A Pb-on-Mg substitution in Ba-Sr-Mg compound Ba2SrMg in P4/mmm (1 in 8) was studied in r²SCAN, where its density of states within about 0.4 eV of the Fermi energy equals 1.156 states/eV per atom. A neutral vacancy on the Ni sublattice in W-Pt-Ni compound WPt2Ni2 in C2/m (30-atom cell) was studied in r²SCAN, where its density of states within about 0.4 eV of the Fermi energy equals 0.800 states/eV per atom.